[r2SCAN] Li₃Al₂ (R-3m), (0001) surface, 4.7 Å film: mean density of states in a window of roughly ±0.2 eV centred on EF = 0.560 states/eV per atom